Simulation summary

formula & theory & result \\
\hline
gas-phase HF activation by RhCl(PF₃) through oxidative addition to yield RhHClF(PF₃) & ωB97M-V//ωB97X-D3(BJ) & Eckart tunneling factor at the highest transition state (100 °C, singlet path) 2.3; Eckart tunneling factor at the highest transition state (200 °C, singlet path) 1.6; Eckart tunneling factor at the highest transition state (300 °C, singlet path) 1.4; Eckart tunneling factor at the highest transition state (400 °C, singlet path) 1.3 \\
gas-phase reaction Mo(CH₂CHCH₂)₄ + HI → Mo(CH₂CHCH₂)₃I + CH₃CHCH₂ & ωB97M-V//ωB97X-D3(BJ) & Eckart tunneling factor at the highest transition state (100 °C) 1.6; Eckart tunneling factor at the highest transition state (200 °C) 1.3; Eckart tunneling factor at the highest transition state (300 °C) 1.2; Eckart tunneling factor at the highest transition state (400 °C) 1.2 \\